Simulation summary

trigonal Se, (0001)-plane biaxial strain: +4.5%
functional: rev-vdW-DF2
energy difference ΔE with respect to the unstrained lattice: 7.250 meV per atom
mean in-plane normal stress in the tension-positive convention: 0.990 GPa

trigonal GaAl2P3 in P3m1, #156, [0001] axis strained by -2.4%, remaining dimensions unchanged
functional: r²SCAN
energy difference ΔE with respect to the unstrained lattice: 7.120 meV per atom
longitudinal stress in uniaxial tension (+) or compression (−): -4.571 GPa

tetragonal BeCu2SiS4 in I-42m, #121, (100)-plane biaxial strain: +1%
functional: GGA-PBEsol
energy difference ΔE with respect to the unstrained lattice: 1.230 meV per atom
mean in-plane normal stress in the tension-positive convention: 1.201 GPa

tetragonal PdPtAgGa in I4/mmm, #139, (001)-plane biaxial strain: +1%
functional: MACE-MPA-0 (machine-learned potential)
energy difference ΔE with respect to the unstrained lattice: 0.904 meV per atom
mean in-plane normal stress in the tension-positive convention: 0.911 GPa

trigonal RaSr2Se3 in P-3m1, #164, ε_biax = +2% in the (11-20) plane, all other strains zero
functional: r²SCAN
energy difference ΔE with respect to the unstrained lattice: 7.818 meV per atom
mean in-plane normal stress in the tension-positive convention: 1.786 GPa

monoclinic HfO2, +2% uniaxial strain parallel to [001]
functional: r²SCAN
energy difference ΔE with respect to the unstrained lattice: 3.024 meV per atom
longitudinal stress in uniaxial tension (+) or compression (−): 4.774 GPa

Cd2Zn4S3Se3 in P3m1, +1% biaxial strain in the (10-10) plane
functional: PET-OMAD-S (machine-learned potential)
energy difference ΔE with respect to the unstrained lattice: 1.469 meV per atom
mean in-plane normal stress in the tension-positive convention: 1.049 GPa

monoclinic Na2PbGeSe4 in Cm, #8, (010)-plane biaxial strain: +1.5%
functional: GGA-PBEsol
energy difference ΔE with respect to the unstrained lattice: 1.127 meV per atom
mean in-plane normal stress in the tension-positive convention: 0.479 GPa

ZnIn2Se4 in P-42m, -2% biaxial strain in the (001) plane
functional: LDA
energy difference ΔE with respect to the unstrained lattice: 3.630 meV per atom
mean in-plane normal stress in the tension-positive convention: -1.182 GPa

KMgPCl6 in P312, +2.4% biaxial strain in the (10-10) plane
functional: r²SCAN
energy difference ΔE with respect to the unstrained lattice: 2.199 meV per atom
mean in-plane normal stress in the tension-positive convention: 0.525 GPa

Ag2GeS2Te in Cmc21, +4.5% shear strain between [010] and [001]
functional: GGA-PBEsol
energy difference ΔE with respect to the unstrained lattice: 2.238 meV per atom
shear stress: 0.653 GPa

Cd4ZnS4Se in R3m, +3.6% biaxial strain in the (0001) plane
functional: Stillinger-Weber (force field)
energy difference ΔE with respect to the unstrained lattice: 26.08 meV per atom
mean in-plane normal stress in the tension-positive convention: 4.543 GPa

rhombohedral Sc2TeS in R3m, #160, (11-20)-plane biaxial strain: -1%
functional: HSE06
energy difference ΔE with respect to the unstrained lattice: 2.496 meV per atom
mean in-plane normal stress in the tension-positive convention: -1.932 GPa

α-Bi2SeO5 in Aem2, -0.8% biaxial strain in the (100) plane
functional: rVV10
energy difference ΔE with respect to the unstrained lattice: 0.723 meV per atom
mean in-plane normal stress in the tension-positive convention: -0.889 GPa

monoclinic KRbLaYTe4 in P2/m, #10, (001)-plane biaxial strain: -0.8%
functional: SOGGA
energy difference ΔE with respect to the unstrained lattice: 0.815 meV per atom
mean in-plane normal stress in the tension-positive convention: -0.428 GPa

zinc-blende BP in F-43m, #216, ε_biax = -3.6% in the (111) plane, all other strains zero
functional: GFN1-xTB (tight binding)
energy difference ΔE with respect to the unstrained lattice: 45.73 meV per atom
mean in-plane normal stress in the tension-positive convention: -18.47 GPa